r²SCAN gives Ga₂₆ZnN₂₇ in F4̄3m, no. 216 a density of 6.09 g/cm³, an energy above competing phases of 31 meV/atom, a cohesive energy of 4.39 eV/atom and a states at Fermi level of 0.19 per eV per atom. the study of adsorption in HSE06 (starting from r2SCAN's structures) gives the (011) surface of BeZn5P4 in Pmmn an adsorption energy of CO by HSE06 of -0.46 eV.